Calculated properties

## gas-phase Ni(C2H4)(CO) fragmentation yielding Ni(CO) and C2H4
ωB97M-V//ωB97X-D3(BJ) results
remark: not checked against measurements
bond dissociation energy at 0 K: 1.57 eV

## an N vacancy near the interface of SiO2 on Si3N4, 6.2 Å into the amorphous Si3N4 from interface 2, at a site bonded to 3 Si, Fermi level at the VBM of amorphous Si3N4, against N2 molecules
DFT (r2SCAN) results
remark: one site in one model; not checked against measurements
formation energy (charge +2): 3.16 eV
formation energy (charge 0): 3.99 eV
formation energy (charge -1): 6.18 eV
formation energy (charge -2): 8.64 eV
formation energy (charge -3): 11.27 eV